Q: What does PBEsol give for TaMoO₄ in Cmmm?
A: The average DOS within approximately ±0.2 eV of the Fermi level is 0.566 states/eV per atom, the Hill shear modulus is 113.5 GPa, the Young's modulus (Voigt–Reuss–Hill average) is 298.6 GPa, the polycrystalline Poisson's ratio ν (Hill average) is 0.315, the polycrystalline longitudinal sound velocity is 7.087 km s⁻¹ and the vt (polycrystal) is 3.685 km s⁻¹.

Q: What does r²SCAN give for TiHf₂NbC₄ in R3m?
A: The average DOS within approximately ±0.2 eV of the Fermi level is 0.224 states/eV per atom.